First-principles data

Crystal	Symmetry	Case	Functional	Remark	Result
hexagonal Zr5BSn3	P6_3/mcm	Bi_Sn center, 1 out of 12	HSE06 hybrid DFT	-	DOS within ~0.4 eV of E_F 0.490 states/eV per atom
tetragonal MgTi2CrIr2Al2	P-4m2	Mn_Ir center (14-fold site), 1 out of 8	DFT (PBEsol)	-	DOS within ~0.4 eV of E_F 0.479 states/eV per atom; spin polarization near E_F -2.03 %; net μ_spin per cell 0.867 μB; maximum local spin moment 2.082 μB
orthorhombic BaSr3SeTe3	Amm2	-	HSE06 hybrid DFT	doubtful	electron band mass 0.36 mₑ
rhombohedral Ga2Al2N3P(11-20) surface	R3m	d_slab = 4.9 Å	HSE06 hybrid DFT	-	calculated direct band gap 1.867 eV
orthorhombic Sn2PbMg2Se2Te3	Immm	-	HSE06 hybrid DFT	-	Sn–neighbour distance averaged over the 6 closest atoms 3.099 Å
hexagonal FrPbCO3F(11-20) surface	P-6m2	d_slab = 5.4 Å	HSE06 hybrid DFT	-	CBM depth below vacuum 1.2 eV
orthorhombic MgZnTe2(010) surface	Pna2_1	d_slab = 13.3 Å	DFT (PBEsol)	-	CBM depth below vacuum 3.3 eV
orthorhombic BaBF5	Pmn2_1	-	r2SCAN-L	-	calculated band-gap energy 8.0 eV